Calculated properties

r²SCAN gives PdIrSr6Ba2 (space group Fm-3m, no. 225) a mean Bader atomic volume of barium of 59.0 Å3, a mean Bader atomic volume of strontium of 32.1 Å3, a mean Bader atomic volume of iridium of 69.2 Å3 and a mean Bader atomic volume of palladium of 62.9 Å3.
r2SCAN+rVV10 shifted to the HSE06 gap gives C12H11CuIN3O (space group P-1, no. 2) a principal refractive index at 589 nm (36° from a) of 1.86, a refractive index at 589 nm at 35° to the c axis of 1.96 and an index of refraction at 589 nm along a principal axis tilted 16° from b of 2.03.
r2SCAN+rVV10 predicts that C15H13BrN2 (space group P-1, no. 2) has a mean atoms-in-molecules (AIM) charge on C of 0.13 e, a mean atoms-in-molecules (AIM) charge on H of 0.06 e, a mean atoms-in-molecules (AIM) charge on N of -1.28 e and a mean atoms-in-molecules (AIM) charge on Br of -0.10 e.
r²SCAN gives TiLi11P5 (space group Cm, no. 8) a VB1–VB2 splitting of 0.37 eV.
r2SCAN+U predicts that Fe3TiO6 (space group P1) has a Fe 3d electron count per atom (filled states) of 5.8, an occupied Fe 3d band centre relative to the VBM of -5.86 eV, a Ti 3d electron count per atom (filled states) of 1.9, an occupied Ti 3d band centre relative to the VBM of -4.96 eV, an O 2p electron count per atom (filled states) of 5.1 and an occupied O 2p band centre relative to the VBM of -4.34 eV.
r²SCAN predicts that Sc4GeAsSe2 (space group P2/m, no. 10) has a color coordinate L* of 68, an a* value of 1, a b* coordinate in CIELAB colour space of 5 and a CIELAB chroma C* of 5.
r²SCAN gives Eu5O10Se2Cl3 (space group C2/m, no. 12) a magnetization M of 1.50 μB/atom.
r²SCAN predicts that Ga3PdSc4 (space group P4/mmm, no. 123) has a scandium 3d density of states at the Fermi energy per eV per scandium atom of 0.48, a palladium 4d density of states at the Fermi energy per eV per palladium atom of 0.17, a gallium 4s density of states at the Fermi energy per eV per gallium atom of 0.041 and a gallium 4p density of states at the Fermi energy per eV per gallium atom of 0.17.
r2SCAN+rVV10 gives PuPaCs2S4 (space group P2/m, no. 10) a Cs 5p electron count per atom (filled states) of 5.9, an occupied Cs 5p band center relative to the Fermi level of -10.44 eV, a Pa 6d electron count per atom (filled states) of 2.5, a Pa 5f electron count per atom (filled states) of 1.8, an occupied Pa 5f band center relative to the Fermi level of -1.54 eV and a Pu 6d electron count per atom (filled states) of 1.9.
r²SCAN predicts that HgPd6Th (space group P4/mmm, no. 123) has a color coordinate L* of 76, an a* value of -2, a b* coordinate in CIELAB colour space of -5 and a CIELAB chroma C* of 6.
r2SCAN shifted to the HSE06 gap predicts that Np2LiNa3N6 (space group C2/m, no. 12) has a refractive index in the long-wavelength limit of 2.64, a high-frequency dielectric constant of 7.00, a refractive index n (λ = 589 nm) of 3.10, an optical anisotropy Δn in the long-wavelength limit of 0.748, a Δn(589 nm) of 1.171 and a direct absorption onset at α = 1 μm⁻¹ of 2.22 eV.
r²SCAN gives Rh5NbSi (space group P4/mmm, no. 123) an unscreened plasma frequency of 4.95 eV, a Fermi velocity vF (rms) of 4.93 ×10⁵ m/s, a product of electrical resistivity ρ and carrier mean free path λ of 11.2 ×10⁻¹⁶ Ω m², a minimum unscreened plasma frequency of 4.89 eV, a largest principal value of ωp of 5.05 eV and a resistivity–mean free path product along the best axis of 10.6 ×10⁻¹⁶ Ω m².